isolated system of one neutral palladium atom and one neutral lead atom, lowest potential curve found, separated-atom asymptote set to zero by scalar-relativistic LDA (remark: not checked against measurements; lacks spin-orbit coupling, which matters here) -> interaction energy (1.2 Å apart) 130.7 eV, interaction energy (1.3 Å apart) 84.26 eV, interaction energy (1.4 Å apart) 53.76 eV, interaction energy (1.5 Å apart) 33.39 eV, interaction energy (1.6 Å apart) 19.80 eV, interaction energy (1.8 Å apart) 5.115 eV
InGaZnO₄ in the amorphous phase, Zn atom (bonded to 5 O; 3.48 Å from the defect) at an O vacancy (charge 0; the missing O was bonded to 2 Ga and 1 Zn; nearest metals Ga at 2.3 Å, Zn at 2.7 Å, Ga at 3.1 Å, Ga at 3.2 Å and Zn at 3.5 Å) by LAK on r2SCAN geometries (remark: such values missed their lab check; a learned potential made the glass; includes a lasting rearrangement of the glass) -> quadrupole coupling C_Q of ⁶⁷Zn 11.2 MHz
Si₂H₆* + F* → SiH₃SiH₂* + HF* on Mo(110) (10.7 F/nm² precoverage), surface cell area 1.12 nm² by r2SCAN+rVV10//rev-vdW-DF2 (remark: not checked against measurements; the layer rearranges into a higher form than its reference, and a lower one may exist; an adsorbed state may be short-lived; it may split as it lands; the layer has a lower arrangement that the search missed) -> reaction energy (each species adsorbed separately) -0.85 eV
HfO₂:Al (Pca2₁, 6.25% cation-site substitution, 1.56% of O sites vacant for charge balance), film orientation (111), biaxial strain 0%, one Hf₃₀Al₂O₆₃ SQS, switching path: uniform, polar ↔ spacer layer swap by PBEsol (remark: the same calculation in r2SCAN+rVV10 missed its lab check; another path to the same state is lower; real films switch at far lower fields) -> intrinsic coercive field from the path's steepest slope (forward) 11.5 MV/cm, intrinsic coercive field from the path's steepest slope (backward) 9.8 MV/cm
hydroxylated α-Al₂O₃(0001) slab bearing 15.3 bridging OH per square nanometer of surface, band of the antisymmetric Mo-F stretch of F bonded to Mo (mixed with the bend of OH bonded to two Al; 2 modes per cell) at the reacting site before the step O-H* + O-MoF5* → (O)2MoF4* + HF (earlier: MoF6 binds at O-H and loses F as HF), cell area 1.4 nm² by rev-vdW-DF2 -> mean length of the stretching bonds 1.891 Å
4H-silicon carbide, carbon self-interstitial complexed with a carbon antisite on the silicon site (Cᵢ–C_{Si}), 4H polytype, charge -1, Cs symmetry, local vibrational mode: the 2nd highest of 2 by r2SCAN -> isotope shift of the harmonic wavenumber (¹³C in place of ¹²C at both of the defect's C) -23.0 cm-1, isotope shift of the harmonic wavenumber (¹³C in place of ¹²C at a C 1.51 Å from the defect's C) -13.4 cm-1
a-HfO₂ with a surface OH coverage of 6.7 per nm², reaction O-H* + Ru(EtCp)(dmpd) → O-Ru(dmpd)* + EtCpH (Ru(EtCp)(dmpd) = (2,4-dimethylpentadienyl)(ethylcyclopentadienyl)ruthenium), 1.19 nm² supercell by HSE06-D3(BJ)//r2SCAN+rVV10 (remark: r2SCAN+rVV10 missed its lab check on barriers; crowded by its periodic images; one patch of a glass that a learned potential made) -> activation barrier (from the adsorbed state) 2.37 eV, transition-state energy (relative to the separated reactants) 0.74 eV
zinc oxide, sulfur at the oxygen position complexed with silver at the zinc position (S_{O}–Ag_{Zn}), charge -1, atom: Zn with 3 O at 1.97 to 1.98 Å and 1 S at 2.22 Å, 2.2 Å from the defect by PBEsol ΔSCF on r2SCAN geometries (remark: such values missed their lab check, which had only other elements) -> core-level Zn 2p binding-energy shift (relative to the perfect crystal) -0.26 eV
H/Si(100)-(2×1) at one H per dimer atom, PCl3 adsorbed, 1.18 nm² supercell by HSE06-D3(BJ)//r2SCAN+rVV10 (remark: not checked against measurements) -> molecular adsorption energy (negative if bound) -0.47 eV
perovskite-type SrTiO₃/BaTiO₃ superlattice with (110) interfaces, 1 and 3 cation planes in turn, stress-free, space group Pm, pseudocubic axes a ≤ b, single domain at 0 K and fixed strain by LDA (remark: the same calculation in r2SCAN+rVV10 missed its lab check; the cell is polar, so this may be a frozen ferroelectric's response; omits the quantum motion that keeps real SrTiO3 non-polar) -> mean static permittivity 149, static permittivity normal to the layers 141, static permittivity along a 118, static permittivity along b 118, static permittivity along c 210
single niobium atom on the (0001) face of ruthenium by transition-state theory on PBEsol with r2SCAN+rVV10's prefactor (remark: the same calculation in r2SCAN+rVV10 missed its lab check on barriers) -> rate per path of hopping in the easiest direction (25 °C) 6000 s⁻¹, rate per path of hopping in the easiest direction (100 °C) 330000 s⁻¹, rate per path of hopping in the easiest direction (250 °C) 3.2e+07 s⁻¹, rate per path of hopping in the easiest direction (400 °C) 4e+08 s⁻¹
L12 In₃Y, (001)-oriented single crystal, current in the (001) plane at 90° to [100], completely diffuse boundary scattering at the surfaces by r2SCAN + a Boltzmann size-effect model (remark: not checked against measurements; its bulk resistivity comes from a calculation that missed its lab check) -> square-wire resistivity at 295 K (5 nm wide) 37.1 μΩ cm, square-wire resistivity at 295 K (10 nm wide) 25.2 μΩ cm, square-wire resistivity at 295 K (20 nm wide) 19.0 μΩ cm
cubic rhodium [Fm-3m], 90° (edge) 1/2⟨110⟩ dislocation, b ∥ ⟨110⟩ with b = 1/2⟨110⟩, ξ ∥ ⟨112⟩, (111) glide plane, periodic array of dipoles with cores spaced 24 Å by PBEsol (remark: not checked against measurements) -> lowest change in an atom's Voronoi volume from the bulk (at the core) -3.2 %, highest change in an atom's Voronoi volume from the bulk (at the core) 7.6 %, width holding 25% to 75% of the edge component's slip 10.4 Å
the gas-phase dissociation HfCl3I → HfCl2I + Cl by B2GP-PLYP-D3(BJ)//ωB97X-D3(BJ) (remark: not checked against measurements) -> bond dissociation energy at 0 K 5.26 eV
beta-silicon nitride, chromium at the silicon position (Cr_{Si}), charge +1, spin 1/2, about Cs symmetry, nucleus: Si with 4 N at 1.72 to 1.76 Å, 3.11 Å from the atom with the most spin, mean of 2 alike by HSE06 -> net spin on the atom (in its Voronoi cell) 0.003 electrons, net d spin on the atom (in its PAW sphere) 0.001 electrons
SiO₂ on Si₀.₇₅Ge₀.₂₅(001) pseudomorphic to Si, Si dangling bond (backed by two Si and one Ge, a model of the Pb1 centre) near the interface, 1.0 Å into the Si0.75Ge0.25 from interface 1, total charge +1, reaction: Si-H → bare Si + H in a nearby bond by r2SCAN (remark: one path at one site in one model; the same calculation in HSE06 missed its lab check) -> energy of the transition state relative to the neutral passivated site alone and a hole at the valence edge of Si0.75Ge0.25 2.61 eV, energy of the final state relative to the neutral passivated site alone and a hole at the valence edge of Si0.75Ge0.25 2.04 eV
the gas-phase reaction [BeEt2]2 → 2 BeEt2 by a collision-limit estimate on ωB97M-V//PBE0-D3(BJ) (remark: not checked against measurements) -> log10 of an upper bound on the high-pressure rate constant in s⁻¹ (200 °C) 9.7, log10 of an upper bound on the high-pressure rate constant in s⁻¹ (300 °C) 11.4, log10 of an upper bound on the high-pressure rate constant in s⁻¹ (400 °C) 12.7
Ir(CH₃C(O)CC(CH₃)O)(CO)₂ adsorbed on a (111)-oriented iridium substrate by optB88-vdW//rev-vdW-DF2 (remark: the same calculation in rev-vdW-DF2 missed its lab check) -> formation energy (against Ir(s), CH4(g), H2O(g) and H2(g)) 6.76 eV
α-quartz SiO2(0001) with 9.7 geminal silanols per nm², after adsorbing 5.6 HCl per nm², 1.44 nm² cell by r2SCAN+rVV10 (remark: from a provisional projection) -> mean ICOHP of the intact back bonds to O before the modification (surface Si bonded to 1 Cl of the added atoms) -8.92 eV, mean ICOHP of the intact back bonds to O after the modification (surface Si bonded to 1 Cl of the added atoms) -8.85 eV
Si3Ge (P-4m2) with Ga on 1.04% of the Si sites (3.8×10²⁰ cm⁻³), ordered alloy, periodic array of neutral dopants, site beside 2 Si and 2 Ge, at the undoped r2SCAN lattice, site symmetry mm2, no spin-orbit coupling by r2SCAN (remark: the same calculation in HSE06 missed its lab check; another form is close in energy, and other methods may prefer it) -> optical effective mass of the holes 0.331 m_e, unscreened plasma energy 1.25 eV
reactant-side complex (gas-phase addition, MoO₂I₂ + CH₃OH → MoO(CH₃O)(OH)I₂), multiplicity: singlet by ωB97X-D3(BJ) -> entropy at 298 K and 1 bar relative to the separated reactants -152.5 J/(mol K), total Hirshfeld charge on the first reactant's atoms -0.13 e
4-layer stack of H-MoTe2 in AbA CaC AcA CaC stacking, site order: bottom to top, uppercase = anion by LDA (remark: not checked against measurements) -> spacing between the facing atomic planes of layers 1 and 2 (from the bottom) 3.339 Å, spacing between the facing atomic planes of layers 2 and 3 (from the bottom) 3.292 Å, spacing between the facing atomic planes of layers 3 and 4 (from the bottom) 3.284 Å
tetragonal AgPd₅P [P4/mmm], r²SCAN geometry by LAK + Boltzmann transport with a constant mean free path (remark: not checked against measurements) -> transverse orbital magnetoresistance Δρ/ρ (averaged over three axes, with field times mean free path at 100 T nm) 1.3 %, transverse orbital magnetoresistance Δρ/ρ (averaged over three axes, with field times mean free path at 1000 T nm) 52 %, longitudinal orbital magnetoresistance Δρ/ρ (averaged over three axes, with field times mean free path at 100 T nm) 0.31 %, longitudinal orbital magnetoresistance Δρ/ρ (averaged over three axes, with field times mean free path at 1000 T nm) 7.3 %
gaseous Al(hfac)⁺, doublet, cation of: (hexafluoroacetylacetonato)aluminium by ωB97X-D3(BJ) -> Hirshfeld charge on the Al atom 0.84 e, Hirshfeld charge on the hexafluoroacetylacetonato ligand 0.16 e, Hirshfeld spin population on the Al atom 0.90, Hirshfeld spin population on the hexafluoroacetylacetonato ligand 0.10
cubic SnNi₂Mg [Fm-3m] by PBEsol + Boltzmann transport with electron-phonon scattering (remark: the same calculation in r2SCAN missed its lab check on Hall coefficients for a constant mean free path) -> ordinary weak-field Hall coefficient at 295 K (negative if electron-like) 0.424 ×10⁻¹⁰ m³/C, phonon-limited Hall mobility at 295 K 5.2 cm²/(V s)
dication [ZrCl₂(H₂O)₆]²⁺ in water, dodecahedral, S = 0 by ωB97M-V/SMD//B3LYP-D4 with no outer waters -> HOMO energy -10.788 eV, LUMO energy (may be a diffuse state) -0.107 eV, continuum solvation energy -1040.3 kJ/mol, dipole moment (about the center of mass) 23.17 D
NH₃ attack on a Zr(OH)₃-OZr(OH)₃ cluster representing ZrO₂ with Zr–O bond rupture in aqueous medium, extra explicit waters: 3, etchant: 1 M, path: new group binds to the metal first by r2SCAN-D4/SMD//B3LYP-D4 (remark: this method missed its lab check; the metal has fewer neighbors than in many solids, so may react far more easily than its film; the metal may hold too few waters; ωB97M-V's barriers on metals are below measured ones; forms with a further bridge, which can be much lower, were left out) -> Gibbs energy barrier at 25 °C (largest rise from the reactants or any minimum reached first) 59.5 kJ/mol, log10 of the Eyring rate per bond in s⁻¹ (25 °C, 1 mol/L of etchant) 2.4
monoclinic arsenic triselenide [P2₁/c], sodium interstitial (Naᵢ) by r2SCAN+rVV10 -> Bader charge of the Na atom (defect charge +1) 0.84 e
gas-phase reaction InMe2(GeH3) → InMe2 + GeH3 by PBE0-D3(BJ) -> In-Ge distance to the leaving ligand in the reactant 2.611 Å, total Wiberg-Mayer bond order to the leaving ligand 0.91, relaxed force constant of the bond that breaks 112 N/m, Bader charge on the leaving ligand in the reactant -0.24 e, electronic dissociation energy to unrelaxed fragments 264 kJ/mol
rock-salt Al₀.₈₃Sc₀.₁₇N doped with 8.33 at.% In (cation basis), stress-free, Al₃₆Sc₈In₄N₄₈ SQS supercell, one configuration by LDA (remark: not checked against measurements) -> lattice constant a 4.155 Å
the reaction CH2CH* → CH2C* + H* on Si-terminated hexagonal MoSi2(10-11) by harmonic transition-state theory on optB88-vdW//rev-vdW-DF2 (remark: the same calculation in rev-vdW-DF2 missed its lab check on barriers) -> log10 of the forward rate constant in s⁻¹ (200 °C) 2.1, log10 of the forward rate constant in s⁻¹ (300 °C) 4.0, log10 of the forward rate constant in s⁻¹ (400 °C) 5.4, log10 of the backward rate constant in s⁻¹ (300 °C, per site at unit coverages) 3.0
Si₂H₆/Ge(100)-p(2×2), clean surface with buckled dimers, coverage 0.78 per nm², reacted: split into 2 × SiH3 (on Ge), 1 Si-Si bond opened by ωB97M-V//r2SCAN+rVV10 (remark: the same calculation in r2SCAN+rVV10 missed its lab check; other products may be lower) -> reactive adsorption energy from the gas (negative if exothermic) -2.11 eV